Computed values

| Compound | Symmetry | Case | Functional | Remark | Electron affinity (EA) [eV] |
|---|---|---|---|---|---|
| MgCuP | P4/nmm, tetragonal | (001) surface plane, d_slab = 18.3 Å | DFT (r2SCAN) | - | 2.38 |
| Ca2CrN3 | P-1, triclinic | (100) surface plane, d_slab = 4.7 Å | hybrid DFT (HSE06) | - | 1.38 |
| Cu2ZnO3 | Pmmn, orthorhombic | (100) surface plane, d_slab = 7.8 Å | hybrid DFT (HSE06) | - | 4.64 |
| Mg2TaN3 | C2/m | (010) surface, 4.6 Å film | HISS+SOC | - | 4.32 |
| Y2Sc3GaN6 | C2/m, monoclinic | (100) surface plane, d_slab = 20.6 Å | SCAN | - | 2.45 |
| SrSnS3 | R-3, rhombohedral | (11-20) surface plane, d_slab = 6.8 Å | DFT (r2SCAN) | - | 4.38 |
| AsP5 | - | neutral phosphorus antisite on the arsenic site in a sheet, periodic cell with 30 atoms | DFT (LDA) | doubtful | 4.45 |
| SnTiO3 | - | neutral vacant tin site in a sheet, periodic cell with 30 atoms | hybrid DFT (HSE06) | doubtful | 3.09 |
| HgZn4S2Te3 | Cm, monoclinic | (010) surface plane, d_slab = 4.1 Å | DFT (r2SCAN) | - | 3.25 |
| KAuC2 | P4/mmm, tetragonal | (110) surface plane, d_slab = 9.0 Å | hybrid DFT (HSE06) | - | 2.62 |
| Ag2PdF4 | P2_1/c, monoclinic | (010) surface plane, d_slab = 13.1 Å | hybrid DFT (HSE06) | - | 4.09 |
| InMnI3 | C2/m | (001) surface, 10.6 Å film | HSE12 | not the ground state | 2.80 |